Within r2SCAN ΔSCF on r2SCAN+rVV10 geometries, a surface Si atom (bonded to 5 Si; 2.3 Å below the adsorbate-free surface's top heavy atom) beside reacted AlMe3 (split into C2H6Al (on Si) and CH3 (on Si)) on clean Si(111)(2×2), adatom–rest-atom model (coverage 0.65 × 10¹⁴ cm⁻²) (remark: its lab check passed, but had no case like this; the real surface's full reconstruction is left out; other products may be lower) is found to have a BE(Si 2p3/2) relative to E_vac of the surface prior to adsorption (single-line experimental calibration) of 104.05 eV, a ΔE_B(Si 2p3/2) relative to the substrate line of -0.02 eV, an initial-state component of the Si 2p3/2 binding energy shift with respect to the substrate line of 0.04 eV and a Si 2p3/2 core-level shift from the substrate line (final-state part only) of -0.06 eV.